First-principles data

- Si3N4(0001) (β phase, NH2: 6.0 nm⁻², NH: 6.0 nm⁻²), Al atom (in C4H10AlO; bonded to O and C, and to 3 N of the surface) of the adsorbed product of the step N-H* + AlMe2(OiPr) → N-AlMe(OiPr)* + CH4, 0.67 nm⁻² coverage: r2SCAN on r2SCAN+rVV10 geometries (remark: the product may have lower forms) ground-state QTAIM charge of Al 2.41 e, QTAIM charge of Al in the presence of the core hole, including the hole's charge 2.63 e, screening electrons gained by the adsorbate with the core hole (Bader count, which overstates charge transfer) 0.43
- ZnInGaO4 in R3m, Sc on Ga's site, ordered model, neutral, 1e20 defects/cm³: PBEsol (partly with r2SCAN force constants) + T-matrix and Boltzmann transport (remark: the same calculation in r2SCAN missed its lab check; the real, disordered material conducts heat much less well) mean phonon scattering rate at 0.5 THz due solely to defect-induced IFC changes 0.0013 ns⁻¹, mean phonon scattering rate at 1 THz due solely to defect-induced IFC changes 0.022 ns⁻¹, mean phonon scattering rate at 1.5 THz due solely to defect-induced IFC changes 0.12 ns⁻¹, mean phonon scattering rate at 2 THz due solely to defect-induced IFC changes 0.58 ns⁻¹, mean phonon scattering rate at 3 THz due solely to defect-induced IFC changes 7.8 ns⁻¹, mean phonon scattering rate at 4 THz due solely to defect-induced IFC changes 19 ns⁻¹
- methylated amorphous SiO2 (a model of SiOCH), with 2.8 Si-CH3 and 1.4 OH per nm², carrying the product of Ru(chd)(CO)3 → Ru(chd)(CO)2* + CO, reaction Ru(chd)(CO)2* + H2 → Ru(chd)(CO)2(H2) (which leaves the surface), simulation cell cross-section 1.45 nm²: optB88-vdW//r2SCAN+rVV10 (remark: not checked against measurements; one patch of a glass that a learned potential made; the slab may have a lower form) Ea from the adsorbed state 0.36 eV, ETS relative to the separated reactants 0.23 eV, ΔEr for forming the adsorbed products from the non-interacting reactants -0.27 eV, overall energy change of reaction from isolated reactants to isolated products 0.42 eV, gaseous product desorption energy 0.69 eV
- ZnO (wurtzite), Mg content 25% of all cation sites, Mg in alternate (0001) layers only, zero stress, Zn36Mg12O48 supercell, homogeneous polarization switching via the layered hexagonal phase: LDA (remark: not checked against measurements) activation barrier for ferroelectric switching 72.3 meV per formula unit, ΔE(reversed − initial), same dopant site occupancy 0.1 meV per formula unit
- the reaction SiH3CH2CHCH2* → SiH2CH2CHCH2* + H* on Si-terminated CoSi2(111): r2SCAN+rVV10//rev-vdW-DF2 (remark: not checked against measurements) surface reaction energy ΔE, each adsorbate in its own cell -1.31 eV
- aqueous [Al(C2O4)(OH)(H2O)3] complex, octahedral, singlet, ligand bound by 2 carboxyl O; ligand, in any protonation state: oxalate: B3LYP-D4/C-PCM with no outer waters maximum harmonic vibrational wavenumber 3851 cm⁻¹
- the reaction Al(CH3)3F* + RhF5* → Al(CH3)2F* + Rh(CH3)F5* on Rh(111): harmonic transition-state theory on rev-vdW-DF2 (remark: this method missed its lab check on barriers; a bond is so stretched that an adsorbate may be little more than its pieces; a pose with a barely broken bond is lower; only an estimate, as no saddle converged; further bonds break past the saddle) log10(kf/s⁻¹) at 200 °C, per site at unit coverages 7.7, log10(kf/s⁻¹) at 300 °C, per site at unit coverages 8.5, log10(kf/s⁻¹) at 400 °C, per site at unit coverages 9.0
- unsupported (001) slab of rutile TiO2 (space group P42/mnm) containing 3 cation layers, adsorbate-free, no symmetry breaking allowed: PBEsol on r2SCAN+rVV10 geometries (remark: not checked against measurements; these methods wrongly put other TiO2 phases below rutile; keeps its phase only while its symmetry is held) energy difference ΔE relative to the bulk tetragonal rutile (P42/mnm) phase 1819.0 meV per cation